With HSE06 on r²SCAN geometries, we obtain for an H atom (of a hydroxyl; nearest O at 0.967 and 2.26 Å; its O has Ga at 1.84 Å (which has 4 O), In at 2.20 Å (6 O)) at interstitial H (charge -1; as a hydroxyl; nearest metals Ga at 2.5 Å, Zn at 2.7 Å, In at 2.7 Å, Zn at 3.1 Å and In at 3.2 Å) in amorphous In-Ga-Zn oxide (In:Ga:Zn = 4:1:1) (remark: such values missed their lab check, which had only other elements; a learned potential made the glass; it may ionize in a larger cell; metals trap two of the electrons, and in HSE06 such forms are almost never as stable as charge +1) a nuclear quadrupole coupling constant C_Q of ²H of 0.296 MHz and an asymmetry η$_Q$ of the quadrupole coupling tensor of 0.06.

Calculations on an H atom (of a hydroxyl; nearest O at 0.974 and 2.28 Å; its O has Zn at 2.13 Å (which has 4 O), In at 2.24 Å (5 O), In at 2.31 Å (5 O)) at interstitial H (charge -1; as a hydroxyl; nearest metals Zn at 2.6 Å, In at 2.6 Å, In at 2.7 Å, Ga at 3.0 Å and Ga at 3.1 Å) in a-In–Ga–Zn–O with cation ratio In:Ga:Zn = 1:3:2 with r2SCAN meta-GGA (remark: such values missed their lab check, which had only other elements; a learned potential made the glass; metals trap two of the electrons, and in HSE06 such forms are almost never as stable as charge +1) yield a nuclear quadrupole coupling constant C_Q of ²H of 0.277 MHz and an asymmetry η$_Q$ of the quadrupole coupling tensor of 0.01.

Calculations on an H atom (of a hydroxyl; nearest O at 1.011 and 1.46 Å; its O has Zn at 1.90 Å (which has 4 O), In at 2.10 Å (6 O)) at interstitial H (charge -1; as a hydroxyl; nearest metals Zn at 2.3 Å, Zn at 2.4 Å, In at 2.5 Å, In at 2.7 Å and In at 3.3 Å) in a-In–Ga–Zn–O with cation ratio In:Ga:Zn = 2:1:2 with HSE06 on r²SCAN geometries (remark: such values missed their lab check, which had only other elements; a learned potential made the glass; metals trap two of the electrons, and in HSE06 such forms are almost never as stable as charge +1; includes a lasting rearrangement of the glass) yield a nuclear quadrupole coupling constant C_Q of ²H of 0.162 MHz and an asymmetry η$_Q$ of the quadrupole coupling tensor of 0.06.

With LAK on r²SCAN geometries, we obtain for an H atom (neighbours Zn at 1.67 Å (which has 3 O), Ga at 2.07 Å (5 O), In at 2.26 Å (4 O); nearest O at 2.46 and 2.69 Å) at an O vacancy holding one H (charge -1; as H on metal; the missing O was bonded to 2 In, 1 Ga and 1 Zn; nearest metals Zn at 1.6 Å, Ga at 2.2 Å, In at 2.4 Å, Ga at 3.1 Å and In at 3.3 Å) in amorphous-phase InGaZnO$_4$ (remark: such values missed their lab check, which had only other elements; a learned potential made the glass; metals trap two of the electrons, and in HSE06 such forms are almost never as stable as charge +1) a nuclear quadrupole coupling constant C_Q of ²H of 0.053 MHz and an asymmetry η$_Q$ of the quadrupole coupling tensor of 0.46.

Calculations on an H atom (neighbours In at 1.77 Å (which has 5 O), In at 2.18 Å (4 O); nearest O at 2.38 and 2.45 Å) at interstitial H (charge -1; as H on metal; nearest metals In at 1.8 Å, In at 2.2 Å, Zn at 2.4 Å, In at 2.5 Å and In at 3.1 Å) in amorphous In-Ga-Zn oxide (In:Ga:Zn = 4:2:3) with HSE06 on r²SCAN geometries (remark: such values missed their lab check, which had only other elements; a learned potential made the glass; usually not the lowest form at this charge) yield a nuclear quadrupole coupling constant C_Q of ²H of 0.047 MHz and an asymmetry η$_Q$ of the quadrupole coupling tensor of 0.41.

Calculations on an H atom (neighbours In at 2.02 Å (which has 5 O), In at 2.03 Å (4 O); nearest O at 2.48 and 2.77 Å) at interstitial H (charge -1; as H on metal; nearest metals In at 2.0 Å, In at 2.0 Å, Zn at 2.4 Å, Zn at 2.8 Å and In at 3.6 Å) in a-In–Ga–Zn–O with cation ratio In:Ga:Zn = 5:1:3 with r2SCAN meta-GGA (remark: such values missed their lab check, which had only other elements; a learned potential made the glass; usually not the lowest form at this charge; the sign means little, as η is near 1) yield a nuclear quadrupole coupling constant C_Q of ²H of -0.024 MHz and an asymmetry η$_Q$ of the quadrupole coupling tensor of 0.94.

With r2SCAN meta-GGA, we obtain for an H atom (neighbours Ga at 1.66 Å (which has 3 O), Zn at 1.82 Å (3 O); nearest O at 2.69 and 2.87 Å) at an O vacancy holding one H (charge +1; as H on metal; the missing O was bonded to 1 In, 2 Ga and 1 Zn; nearest metals Ga at 1.8 Å, Zn at 1.9 Å, In at 2.6 Å, Ga at 2.9 Å and Ga at 3.3 Å) in a-In–Ga–Zn–O with cation ratio In:Ga:Zn = 1:3:6 (remark: such values missed their lab check, which had only other elements; a learned potential made the glass; includes a lasting rearrangement of the glass) a nuclear quadrupole coupling constant C_Q of ²H of 0.059 MHz and an asymmetry η$_Q$ of the quadrupole coupling tensor of 0.44.

With LAK on r²SCAN geometries, we obtain for an H atom (of a hydroxyl; nearest O at 0.991 and 1.79 Å; its O has Zn at 2.01 Å (which has 4 O), Zn at 2.08 Å (5 O), In at 2.25 Å (5 O)) at interstitial H (charge +1; as a hydroxyl; nearest metals Zn at 2.4 Å, In at 2.8 Å, Zn at 2.8 Å, Zn at 2.8 Å and In at 2.9 Å) in amorphous In-Zn oxide (In:Zn = 1:5) (remark: such values missed their lab check, which had only other elements; a learned potential made the glass; includes a lasting rearrangement of the glass) a nuclear quadrupole coupling constant C_Q of ²H of 0.217 MHz and an asymmetry η$_Q$ of the quadrupole coupling tensor of 0.02.

Calculations on an H atom (of a hydroxyl; nearest O at 0.969 and 2.57 Å; its O has Zn at 2.01 Å (which has 4 O), Zn at 2.09 Å (4 O), Zn at 2.18 Å (4 O)) at interstitial H (charge +1; as a hydroxyl; nearest metals Zn at 2.6 Å, Zn at 2.7 Å, Zn at 2.8 Å, Zn at 3.0 Å and Zn at 3.0 Å) in amorphous GaZnO_x (Ga/Zn = 1/5) with r2SCAN meta-GGA (remark: such values missed their lab check, which had only other elements; a learned potential made the glass; includes a lasting rearrangement of the glass) yield a nuclear quadrupole coupling constant C_Q of ²H of 0.292 MHz and an asymmetry η$_Q$ of the quadrupole coupling tensor of 0.02.

Calculations on an H atom (of a hydroxyl; nearest O at 0.971 and 2.15 Å; its O has Zn at 2.03 Å (which has 4 O), Zn at 2.17 Å (3 O), In at 2.22 Å (6 O)) at interstitial H (charge -1; as a hydroxyl; nearest metals Zn at 2.3 Å, Zn at 2.4 Å, In at 2.5 Å, Zn at 2.8 Å and Zn at 3.1 Å) in amorphous In-Ga-Zn oxide (In:Ga:Zn = 1:1:2) with r2SCAN meta-GGA (remark: such values missed their lab check, which had only other elements; a learned potential made the glass; metals trap two of the electrons, and in HSE06 such forms are almost never as stable as charge +1) yield a nuclear quadrupole coupling constant C_Q of ²H of 0.286 MHz and an asymmetry η$_Q$ of the quadrupole coupling tensor of 0.03.

Calculations on an H atom (neighbours Zn at 1.67 Å (which has 3 O), Zn at 1.68 Å (3 O); nearest O at 2.88 and 3.03 Å) at an O vacancy holding one H (charge +1; as H on metal; the missing O was bonded to 1 In and 3 Zn; nearest metals Zn at 1.9 Å, Zn at 1.9 Å, Zn at 2.5 Å, In at 2.7 Å and In at 3.3 Å) in amorphous In-Zn oxide (In:Zn = 1:3) with r2SCAN meta-GGA (remark: such values missed their lab check, which had only other elements; a learned potential made the glass; the structure isn't a minimum in HSE06) yield a nuclear quadrupole coupling constant C_Q of ²H of 0.053 MHz and an asymmetry η$_Q$ of the quadrupole coupling tensor of 0.63.

With HSE06 on r²SCAN geometries, we obtain for an H atom (of a hydroxyl; nearest O at 0.999 and 1.62 Å; its O has In at 2.20 Å (which has 6 O), In at 2.20 Å (4 O), In at 2.25 Å (6 O)) at an O vacancy holding two H (charge +2; as one H on metal and a hydroxyl; the missing O was bonded to 2 In, 1 Ga and 1 Zn; nearest metals In at 2.0 Å, In at 2.2 Å, Ga at 2.2 Å, Zn at 2.9 Å and Ga at 3.4 Å) in amorphous In-Ga-Zn oxide (In:Ga:Zn = 3:1:2) (remark: such values missed their lab check, which had only other elements; a learned potential made the glass) a nuclear quadrupole coupling constant C_Q of ²H of 0.193 MHz and an asymmetry η$_Q$ of the quadrupole coupling tensor of 0.06.